Ca4NiZn3 (space group Pmm2) by r²SCAN => shear modulus 17 GPa, Young's modulus 43 GPa
PdSO3 (space group P21/m) by vdW-DF3-opt2 => formation energy -0.89 eV per atom
double perovskite Ba2NiMoO6 (space group Fm-3m) by HSE => calculated least direct gap 3.88 eV, density 6.71 g/cm³, energy above competing phases -9 meV/atom
Zr3Mn2Ga6 (space group Pmmn) by r²SCAN => shear modulus 73 GPa, Young's modulus 177 GPa